A Sn self-interstitial in chalcopyrite zinc tin antimonide was studied in HSE06 (remark: further charges may be stable), where its transition level above valence band (+2/0) equals 0.51 eV and its transition level below conduction band (+2/0) equals 0.06 eV.